| Formula | Case | Method | Remark | Result |
|---|---|---|---|---|
| gas-phase dissociative electron attachment e⁻ + Et2O → OEt⁻ + C2H5 | parent molecule: diethyl ether | B2GP-PLYP-D3(BJ)//ωB97X-D3(BJ) | not checked against measurements | E_th (thermochemical, 0 K) 1.90 eV |
| P-4m2 Si3Ge with 3.8×10²⁰ In atoms/cm³ occupying 1.04% of the Si positions | ordered alloy, periodic array of neutral dopants, site beside 2 Si and 2 Ge, at the undoped r2SCAN lattice, site symmetry mm2, no spin-orbit coupling | LAK on r²SCAN geometries | not checked against measurements; another form is close in energy, and other methods may prefer it | Fermi level depth below the valence band maximum (undoped host, rigid-band approximation, same hole concentration) 0.182 eV; density of states at the Fermi energy for a rigid-band model of the pristine host with equal hole density 3.4e+21 per eV per cm³ |
| the reaction Ti(NH)Cl* → Ti(HCl)N* on N/Ti-terminated TiN(100) | - | harmonic transition-state theory on optB88-vdW//rev-vdW-DF2 | the same calculation in rev-vdW-DF2 missed its lab check on barriers; probably too high; no saddle, and the path may rise further; a reactant or product has no intact minimum | log10 of the rate constant of the forward reaction in s⁻¹ at 200 °C -17.2; log10 of the rate constant of the forward reaction in s⁻¹ at 300 °C -11.7; log10 of the rate constant of the forward reaction in s⁻¹ at 400 °C -7.8 |
| a-SiO2 with a surface OH coverage of 4.1 per nm² | reaction PhCOOH → C7H5O2* + H* (by O-H scission, opening one of the surface's Si-O bonds; PhCOOH = benzoic acid), 1.45 nm² supercell, gas pressure 10 Pa | transition-state theory on ωB97M-V//r²SCAN+rVV10 | r2SCAN+rVV10 missed its lab check on sticking probabilities; one patch of a glass that a learned potential made; the slab has a lower form; with estimated vibrations | common logarithm of the forward reaction rate coefficient (per second, from the adsorbed state) at 250 °C 1.6 |
| the gas-phase dissociative electron attachment e⁻ + SiEt(OMe)3 → Si(OMe)3⁻ + C2H5 | - | PBE0-D3(BJ)//ωB97X-D3(BJ) | not checked against measurements | E_th (thermochemical, 0 K) 2.48 eV |
| amorphous HfO2 on amorphous In2O3 | O atom (bonded to 4 In at 2.19 to 2.26 Å; 5.6 Å into the amorphous In2O3 from the interface) in a stack | DFT-HSE06 | one small model of the interface | IAO-derived net atomic charge q(O) in the ground state -0.84 e |
| amorphous InGaZnO_x (In/Ga/Zn molar ratio 2/1/2) | O atom (bonded to 1 Ga and 3 Zn; 3.26 Å from the defect) at an O vacancy (charge 0; the missing O was bonded to 1 In, 1 Ga and 1 Zn; nearest metals Ga at 1.6 Å, Zn at 1.6 Å, In at 2.0 Å, In at 3.5 Å and Ga at 3.6 Å) | DFT-r2SCAN | not checked against measurements; a learned potential made the glass; with the core hole its sign may differ | O 1s binding energy shift in the initial-state approximation, relative to the O mean in the pristine film 0.04 eV; initial-state chemical shift of the O 1s XPS binding energy from the same atom's defect-free value -0.02 eV |
| bare Ru(0001) | N atom (in C10H24N3W; bonded to 2 C and W) of reacted W(NtBu)2(NMe2)2 (split into C10H24N3W (on Ru) and C2H6N (on Ru)), coverage 0.63 per nm² | r²SCAN+rVV10 | other products may be lower | shortest N–C bond length 1.45 angstrom; max. N-C bond distance 1.46 angstrom; d(N–W) 1.96 angstrom; height relative to the topmost heavy atom of the surface before adsorption 3.5 angstrom |
| acid dissociation [TaF3(OH)2(H2O)] ⇌ [TaOF3(OH)(H2O)]⁻ + H⁺ in water | - | ωB97M-V/C-PCM//B3LYP-D4 with no outer waters and a literature proton hydration energy | the same calculation in ωB97M-V/SMD missed its lab check | ionisation constant pKa at 25 °C -1.6 |
| gas-phase reaction MoO2Br2 + SiH4 → MoO2HBr + SiH3Br | - | ωB97M-V//PBE0-D3(BJ) | not checked against measurements | one-step activation enthalpy at 298 K relative to the separated reactants 109.9 kJ/mol; one-step Gibbs free energy barrier at 298 K and 1 bar relative to the separated reactants 151 kJ/mol; one-step Gibbs free energy barrier at 500 K and 1 bar relative to the separated reactants 180 kJ/mol; one-step Gibbs free energy barrier at 700 K and 1 bar relative to the separated reactants 209 kJ/mol |
| substitutional W on the Pd site in amorphous Pd80Si20 | mean across local environments, one per site | DFT-r2SCAN | a learned potential made the glass | Q_B(W) 0.94 e; QTAIM atomic volume of W 14.5 Å3; magnetic moment on W 0.0 μ_B; shortest interatomic distance from W 2.52 angstrom |
| amorphous Al2O3 surface at a coverage of 7.2 OH per nm² | N atom (in C8H25MoN4; bonded to 2 C and Mo; accepting an H bond from O) of reacted Mo(NMe2)4 (turned into C8H25MoN4 (with H from the slab, on O)), adsorbed at an areal density of 0.90/nm² | PBEsol ΔSCF on r²SCAN+rVV10 geometries | its lab check passed, but had no case like this; one small patch, and a learned potential made the glass; the surface is metastable, as it has a lower form; other products may be lower | N 1s core ionization energy (relative to the vacuum level of the surface with no adsorbate, calibrated using one experimental peak) 403.62 eV |
| formation of [AlF6]³⁻ and H2O from [AlF5(H2O)]²⁻ and F⁻ in aqueous solution | - | r²SCAN-D4/SMD//B3LYP-D4 with 12 explicit outer waters | the same calculation in ωB97M-V/SMD missed its lab check; the method's mean absolute error on like measurements is 1.9 log units | log10 of the stability constant at 25 °C 0.4 |
| gaseous Si(OH)3⁺ | singlet, cation of: trihydroxosilicon | ωB97X-D3(BJ) | - | Si(center)–O(ligand) distance 1.566 angstrom; O–Si–O angle 120 ° |
| antipolar orthorhombic (Pbca) Hf0.5Zr0.5O2 with Y on 3.12% of the cation sites, Sc on 3.12% of the cation sites and compensating vacancies on 1.56% of the O sites | stress-free, one quasi-random Hf15Zr15YScO63 cell | DFT-r2SCAN | not checked against measurements | E − E_Pca2_1 -9.8 meV per formula unit |
| supported Au_4 cluster on bare β-phase Mo2N(001) | most stable cluster geometry obtained, surface reaction not included | r²SCAN+rVV10 | this method missed its lab check; the slab's magnetism may be an artefact | average adatom–adatom binding energy per atom of the cluster, isolated-adatom reference (positive = attractive) -0.06 eV; dissociation energy for loss of one atom as an isolated adatom 0.30 eV; formation energy per atom relative to the bulk metal -0.10 eV; per-atom atomization energy of the supported cluster, to free atoms and the bare surface 3.92 eV; reaction energy for dissociation into adsorbed fragments of 2 and 2 atoms 3.26 eV |